DFT results

With DFT-PBEsol, we obtain for KTlPdCl3Br in Pm a mh* (harmonic average over directions) of 1.311 m_e, a polycrystalline shear modulus in the Voigt-Reuss-Hill approximation of 7.94 GPa, a Young's modulus (Voigt–Reuss–Hill average) of 20.26 GPa, a largest normal-mode wavenumber at the simulation cell's Brillouin-zone center of 330.7 cm⁻¹, a mixing energy relative to Tl2PdCl3Br and K2PdCl3Br in the Amm2 structure of 0.944 meV/atom and a ν (Hill average) of 0.276.

Calculations on LaBrI2 in Cmcm with r2SCAN+D4 yield a mh* (harmonic average over directions) of 0.714 m_e.

Calculations on Pb2CdSnSe4 in R-3m with DFT-r2SCAN yield a mh* (harmonic average over directions) of 0.266 m_e.

With DFT-r2SCAN, we obtain for YScCu2O2S2 in P4mm a mh* (harmonic average over directions) of 0.891 m_e.

Calculations on TiSn3C4 in P3m1 with DFT-r2SCAN yield a mh* (harmonic average over directions) of 0.438 m_e.

With r2SCAN+rVV10, we obtain for Ba4SnSiTe8 in Pm a mh* (harmonic average over directions) of 0.325 m_e.

With DFT-PBEsol, we obtain for Pb3MgS4 in R-3m (remark: doubtful: the gap is so narrow that the bands may be inverted) a mh* (harmonic average over directions) of 0.179 m_e.

Calculations on CaBeSi2As4 in I-4 with DFT-PBEsol yield a mh* (harmonic average over directions) of 0.791 m_e, a polycrystalline shear modulus in the Voigt-Reuss-Hill approximation of 7.96 GPa, a Young's modulus (Voigt–Reuss–Hill average) of 22.90 GPa, an elastic stiffness c11 of 86.10 GPa and an elastic stiffness c12 of 52.58 GPa.

Calculations on cesium trifluoride in R-3m with WC (remark: doubtful) yield a mh* (harmonic average over directions) of 8.850 m_e.

Calculations on AgInP2Se5S in P1 with BEEF-vdW yield a mh* (harmonic average over directions) of 0.965 m_e.

With DFT-PBEsol, we obtain for VIrPb in F-43m (remark: doubtful) a mh* (harmonic average over directions) of 0.946 m_e.

With rev-vdW-DF2, we obtain for Al4NP3 in R3m a mh* (harmonic average over directions) of 0.373 m_e.

With rVV10, we obtain for CaAsS3 in R-3 a mh* (harmonic average over directions) of 1.662 m_e, a polycrystalline shear modulus in the Voigt-Reuss-Hill approximation of 14.97 GPa, a Young's modulus (Voigt–Reuss–Hill average) of 37.63 GPa, an elastic stiffness c11 of 68.28 GPa, an elastic stiffness c12 of 20.95 GPa and an elastic stiffness c13 of 10.67 GPa.

Calculations on ordered In0.5Ga0.5As0.25P0.5Sb0.25 in P2 with DFT-r2SCAN (remark: doubtful: the gap is so narrow that the bands may be inverted) yield a mh* (harmonic average over directions) of 0.086 m_e.

Calculations on ordered CdBr1.25Cl0.75 in Pm with MS1 yield a mh* (harmonic average over directions) of 1.649 m_e.

Calculations on ordered ScOCl0.5I0.5 in P4mm with DFT-r2SCAN yield a mh* (harmonic average over directions) of 0.576 m_e.

Calculations on ScInS2 in R3m with r2SCAN+rVV10 yield a mh* (harmonic average over directions) of 0.302 m_e.

With DFT-PBEsol, we obtain for RbTlTe in R3m a mh* (harmonic average over directions) of 0.667 m_e, a polycrystalline shear modulus in the Voigt-Reuss-Hill approximation of 5.56 GPa, a Young's modulus (Voigt–Reuss–Hill average) of 14.70 GPa, an elastic stiffness c11 of 17.61 GPa and an elastic stiffness c12 of 9.10 GPa.

With TASK, we obtain for KYSSe in R3m a mh* (harmonic average over directions) of 0.657 m_e.

With DFT-PBEsol, we obtain for Rb2LiTlI4 in P2/m a mh* (harmonic average over directions) of 0.909 m_e, a polycrystalline shear modulus in the Voigt-Reuss-Hill approximation of 6.50 GPa, a Young's modulus (Voigt–Reuss–Hill average) of 17.00 GPa, a ν (Hill average) of 0.308 and an isotropic aggregate VP of 2.274 km s⁻¹.

With DFT-PBEsol, we obtain for ordered In0.4Ga0.6P0.8As0.2 in Imm2 a mh* (harmonic average over directions) of 0.150 m_e, a polycrystalline shear modulus in the Voigt-Reuss-Hill approximation of 41.26 GPa, a Young's modulus (Voigt–Reuss–Hill average) of 104.2 GPa, a largest normal-mode wavenumber at the simulation cell's Brillouin-zone center of 366.3 cm⁻¹, a ν (Hill average) of 0.263 and an empirical-model Hv of 6.230 GPa.

With DFT-PBEsol, we obtain for Mg2HgP2 in P3m1 (remark: doubtful: the gap is so narrow that the bands may be inverted) a mh* (harmonic average over directions) of 0.552 m_e.

Calculations on Cd2Al3InO8 in R-3m with DFT-PBEsol yield a mh* (harmonic average over directions) of 1.753 m_e, a polycrystalline shear modulus in the Voigt-Reuss-Hill approximation of 66.34 GPa, a Young's modulus (Voigt–Reuss–Hill average) of 175.8 GPa, a largest normal-mode wavenumber at the simulation cell's Brillouin-zone center of 696.7 cm⁻¹, a mixing energy relative to CdAl2O4 and CdIn2O4 in the Fd-3m structure of 18.11 meV/atom and a ν (Hill average) of 0.325.

With MGGAC, we obtain for CsCdSb in P63/mmc a mh* (harmonic average over directions) of 0.155 m_e.

Calculations on K3La3S3TeSe2 in Cm with DFT (LDA) yield a mh* (harmonic average over directions) of 0.626 m_e.

Calculations on LiRb2TeF in P4/mmm with DFT-r2SCAN yield a mh* (harmonic average over directions) of 0.549 m_e.

Calculations on RbLi2OCl in P4/mmm with DFT-PBEsol yield a mh* (harmonic average over directions) of 1.597 m_e, a polycrystalline shear modulus in the Voigt-Reuss-Hill approximation of 16.92 GPa, a Young's modulus (Voigt–Reuss–Hill average) of 43.38 GPa, a largest normal-mode wavenumber at the simulation cell's Brillouin-zone center of 447.8 cm⁻¹, a 50th-percentile optical transition energy of 8.212 eV and a ν (Hill average) of 0.282.

With mBEEF, we obtain for AlPOTeSe2 in P1 a mh* (harmonic average over directions) of 1.438 m_e and a mixing energy relative to AlPOSe3 and AlPOTe3 in the P1 structure of 8.104 meV/atom.

With r2SCAN+rVV10, we obtain for SrPbCdO2ICl in Cm a mh* (harmonic average over directions) of 1.075 m_e.

Calculations on Cs2Rb2BeAsP in R3m with r2SCAN+D4 yield a mh* (harmonic average over directions) of 1.493 m_e.

Calculations on ordered Zn0.5Hg0.5S in Pmn21 with AM05 yield a mh* (harmonic average over directions) of 0.396 m_e, a polycrystalline shear modulus in the Voigt-Reuss-Hill approximation of 14.42 GPa, a largest normal-mode wavenumber at the simulation cell's Brillouin-zone center of 325.6 cm⁻¹, a mixing energy relative to ZnS and HgS in the P42/mnm structure of 30.38 meV/atom and a vt (polycrystal) of 1.567 km s⁻¹.

With AM05, we obtain for PbMgSSe in P-4m2 a mh* (harmonic average over directions) of 0.522 m_e.